Computed values

SrSiN2 (P21/c), (010) surface, 3.6 Å film / DFT (PBEsol) / surface energy 1.46 J/m2